When Ca3Ir2B (C2/c) is calculated with DFT (r2SCAN), the formation energy is -0.51 eV atom⁻¹. When Mg2ZnCdSSe3 (Cm) is calculated with DFT-PBEsol, the formation energy is -0.95 eV atom⁻¹. We ran PET-OMat-S (machine-learned potential) on Co8Ni3 (C2/m) and found that its formation energy is 0.01 eV atom⁻¹. Experiment gives YF3 (Pnma) a formation enthalpy of -1718.8 kJ/mol, or -4.4535 eV/atom (298 K). We ran AM05 on YF3 (P-3c1) (remark: doubtful: it includes the strain energy of another functional's geometry) and found that its formation energy is -4.19 eV atom⁻¹. We ran SCAN+rVV10 on Ta3Mo4 (R-3m) (remark: doubtful: it includes the strain energy of another functional's geometry) and found that its formation energy is -0.20 eV atom⁻¹. When Mg3MnO4 (I4/mmm) is calculated with DFT-PBEsol (remark: not the ground state), the formation energy is -2.35 eV atom⁻¹. When monoclinic CoGe is calculated with PET-OMat-S (machine-learned potential), the formation energy is -0.22 eV atom⁻¹. We ran SevenNet-l3i5 (machine-learned potential) on Ru2Co2NiAl5 (R-3m) and found that its formation energy is -0.69 eV atom⁻¹. We ran hybrid DFT (HSE06) on Zr2Ta3Fe (R-3m) (remark: doubtful: it includes the strain energy of another functional's geometry) and found that its formation energy is 0.09 eV atom⁻¹. We ran DFT (r2SCAN) on In3Bi3S8 (R-3m) and found that its formation energy is -0.48 eV atom⁻¹. We ran PET-MAD-S 1.6 (machine-learned potential) on Hf4Ti8BiSb3 (Cm) and found that its formation energy is -0.38 eV atom⁻¹. When Cs2AgCoCl6 (P-3m1) is calculated with DFT (r2SCAN), the formation energy is -1.41 eV atom⁻¹. We ran MACE-MPA-0 (machine-learned potential) on Sc6Ru5Co (Immm) and found that its formation energy is -0.52 eV atom⁻¹. When an isolated sheet of InGeS3 (C2/m) (1-layer-thick film) is calculated with r2SCAN+D3(BJ), the formation energy is -0.52 eV atom⁻¹. We ran hybrid DFT (HSE06) on Zr2TiPd4Sb4 (I-42m) and found that its formation energy is -0.88 eV atom⁻¹. We ran DFT (r2SCAN) on Rh2Ga5 (C2/c) (remark: doubtful: it includes the strain energy of another functional's geometry) and found that its formation energy is -0.49 eV atom⁻¹. When Ti3RhCo2Ir6 (P2/m) is calculated with DFT-PBEsol, the formation energy is -0.63 eV atom⁻¹. We ran rev-vdW-DF2 on Ca2Pd2Bi (P4/mbm) (remark: doubtful: it includes the strain energy of another functional's geometry) and found that its formation energy is -0.70 eV atom⁻¹. We ran hybrid DFT (HSE06) on Ti2Te (I4/mmm) (remark: doubtful: it includes the strain energy of another functional's geometry) and found that its formation energy is -0.47 eV atom⁻¹. We ran DFT (r2SCAN) on Ca3SnSe4 (Pm-3m) and found that its formation energy is -1.85 eV atom⁻¹. When Y4Ni2SiGe3 (Cm) is calculated with PET-OMat-S (machine-learned potential), the formation energy is -0.84 eV atom⁻¹. We ran LAK on Pb7Sn2 (P-31m) and found that its formation energy is 0.08 eV atom⁻¹. We ran BEEF-vdW on VSn3Se8 (P-3m1) and found that its formation energy is -0.36 eV atom⁻¹. When ZrSc5Fe4Cu2 (I4/mmm) is calculated with DFT (r2SCAN), the formation energy is -0.04 eV atom⁻¹. When KGdS2 (R-3m) is calculated with SevenNet-0 (machine-learned potential), the formation energy is -1.90 eV atom⁻¹. When an isolated sheet of Hf2ZrS4Te2 (C2/m) (1-layer-thick film) is calculated with r2SCAN+SOC (remark: doubtful: it includes the strain energy of another functional's geometry), the formation energy is -1.52 eV atom⁻¹. When BaAu2SnSeS3 (P1) is calculated with DFT-PBEsol, the formation energy is -0.74 eV atom⁻¹. We ran PET-OMAD-S (machine-learned potential) on Au12InSi (R-3) and found that its formation energy is 0.00 eV atom⁻¹. When Rh5Ge2Si (Pbam) is calculated with DFT (r2SCAN), the formation energy is -0.59 eV atom⁻¹. We ran DFT-PBEsol on CuTiGe (Pnma) and found that its formation energy is -0.50 eV atom⁻¹. We ran DFT-PBEsol on Zn3Cd3SeSTe4 (Cm) and found that its formation energy is -0.44 eV atom⁻¹. When Pd2Au5Hg2 (C2/m) is calculated with SOGGA, the formation energy is -0.07 eV atom⁻¹.